compound	symmetry	system	method	result
Ta4WTiC6	C2/m	+2.4% biaxial strain in the (100) plane, other dimensions held	DFT (PBE)	density of states within about 0.4 eV of the Fermi level 0.356 states/eV per atom; energy relative to the unstrained cell 27.74 meV/atom; mean in-plane stress, positive in tension 16.21 GPa
HfCoNiSi2	P4/nmm, tetragonal	-	LDA (VWN)	density of states within about 0.4 eV of the Fermi level 0.561 states/eV per atom
Ba3Ti3O8	C2/m, monoclinic	+2% uniaxial strain along [100]	DFT (r2SCAN)	density of states within about 0.4 eV of the Fermi level 0.248 states/eV per atom; spin polarisation near the Fermi level 64.71 %; largest spin moment on one atom 0.586 μB
ordered Ta0.5Nb0.5O2	Pmmm, orthorhombic	+2.4% uniaxial strain along [010]	DFT (PBEsol)	density of states within about 0.4 eV of the Fermi level 0.399 states/eV per atom; uniaxial stress, positive in tension 11.05 GPa